HISS predicts that an O vacancy holding one H in amorphous In-Sn oxide (In:Sn = 1:1) (remark: a learned potential made the glass; not checked against measurements) has a standard deviation over sites of the reaction energy per H of filling the vacancy from H2 gas (charge 0 when empty and +1 when filled, Fermi level at the conduction band minimum) of 0.45 eV and a standard deviation over sites of the reaction energy per H of filling the vacancy from H2 gas (charge +2 when empty and +1 when filled, Fermi level at the conduction band minimum) of 0.36 eV.